Simulation summary

PBE+D3 predicts that CdMgSn2O6 (R3) (+2.4% biaxial strain in the (11-20) plane) has a directionally averaged hole effective mass (harmonic mean) of 2.224 m_0, a strain energy Es of 9.215 meV atom⁻¹ and an avg. in-plane stress (+ = tension) of 5.007 GPa.

DFT-PBE gives InGaP2 (Cm, monoclinic) a directionally averaged hole effective mass (harmonic mean) of 0.183 m_0.

DFT-PBE gives Cd3Be3SSe5 (P3m1, trigonal) a directionally averaged hole effective mass (harmonic mean) of 0.416 m_0, a Hill shear modulus of 22.79 GPa, a Young's modulus E in the Hill approximation of 60.13 GPa, a c11 of 79.21 GPa and a c12 of 37.03 GPa.

LDA+U predicts that Li6CoO4 (P42/nmc) has a directionally averaged hole effective mass (harmonic mean) of 2.941 m_0 and a largest single-site spin moment (m_max) of 2.525 μ_B.